DFT results

Ru(dmbd)(CO)3 adsorbed on Al-terminated RuAl(100), dmbd: 2,3-dimethylbutadiene / rev-vdW-DF2 / shortest bond from adsorbate Ru to surface Al 2.87 Å / shortest bond from adsorbate C to surface Al 2.05 Å / shortest bond from adsorbate O to surface Al 1.88 Å / longest Ru-C bond length within the adsorbate 2.25 Å / longest C-C bond length within the adsorbate 1.50 Å / longest C-O bond length within the adsorbate 1.31 Å